Computed values

At the PBEsol level, the (101) surface of CrPt [P4/mmm] (10.8 Å film) (remark: not the ground state; doubtful) shows a calculated energy band gap of 0.0 eV.
According to PBEsol, the (010) surface of NbRhNi [Amm2] (5.4 Å film) has a calculated energy band gap of 0.0 eV.
At the WC level, ordered Zr4NiAl0.5Ga0.5 [P422] shows a calculated energy band gap of 0.0 eV.
According to HISS, the (001) surface plane of Ge2InKO6 [C2/c] (10.9 Å thick) has a calculated energy band gap of 4.0 eV.
According to HSE06, a (100)-oriented slab of IrO3Sr2 (thickness t ≈ 7 Å (ordered-cell indices), Rh substitution at the outermost Ir sites) has a calculated energy band gap of 0.0 eV.
According to vdW-DF3-opt2, AuTlS2 [P4/mbm] has a calculated energy band gap of 0.0 eV.
According to r²SCAN+D3(BJ), AgC2Nb4Sn [P-6m2] has a calculated energy band gap of 0.0 eV.
At the HSE03 level, the (101) surface plane of Al5IrRh4 [P4/mmm] (11.7 Å thick) shows a calculated energy band gap of 0.0 eV.
At the mBEEF level, In5Te4Tl3 [P3m1] shows a calculated energy band gap of 0.0 eV.
According to PBEsol, AgCuAl3 [P-3m1] has a calculated energy band gap of 0.0 eV.
At the PBEsol+DMFT level, Ni2RhTe6 [P-31m] shows a calculated energy band gap of 0.0 eV.
According to HSE06, the (010) surface of Ba2IrPdIn4 [Amm2] (11.3 Å film) has a calculated energy band gap of 0.0 eV.
According to evGW0@PBEsol, ordered Al1.75Ga0.25NP [P1] has a calculated energy band gap of 1.1 eV.
At the HSE03 level, the (110) surface plane of CaIr2Zr [P4/mmm] (9.1 Å thick) shows a calculated energy band gap of 0.0 eV.
According to HSE06, NbCu2Al [P4/mmm] has a calculated energy band gap of 0.0 eV.
At the HSE06 level, the (11-20) surface plane of Ac2S2Te [P-3m1] (4.8 Å thick) shows a calculated energy band gap of 2.9 eV.